DFT results

compound & space group & method & mass per unit volume [g/cm³] & E$_{hull}$ (compound itself excluded from the hull) [meV/atom] & cohesion energy [eV atom⁻¹] \\
\hline
Cd$_{2}$SrO$_{3}$ & P$\bar{3}$m1, #164 & r²SCAN & 7.02 & 27 & 3.88 \\